First-principles data

## Ba2BiSbO6 (R-3)
GGA-PBEsol results
remark: doubtful: the cell and its end members may not have kept one structure
mixing energy relative to BaBiO3 and BaSbO3 in the R-3 structure: -116.3 meV atom⁻¹